Simulation summary

(111)-oriented germanium in which every top surface atom carries one H atom, etch step (*Ge)2GeF2 + HF(g) → (*Ge)GeF3 + *GeH (HF breaking the Ge-Ge back bond; once the site has reacted with 1 HF), 1.25 nm² slab model; RPBE//r²SCAN+rVV10 (remark: r2SCAN+rVV10 missed its lab check on barriers); E_a (from the adsorbed state) 1.75 eV; transition-state energy relative to the separated reactants 1.58 eV; ΔE‡_rev 1.32 eV
clean Mo(110), reaction MoCl5 → MoCl5* (between the inhibitors) at a full inhibitor layer of butylamine (bound by BuNH2 → C4H10N* + ½ H2; 5.9 per nm²), slab cell with a surface area of 1.54 nm²; rev-vdW-DF2//r²SCAN+rVV10 (remark: not checked against measurements; the adsorbed precursor is ionized, so this holds only at about one per cell; the inhibitors move aside, over an unknown barrier; the top may be a constrained point on the way into the layer); activation barrier relative to the adsorbed state 2.38 eV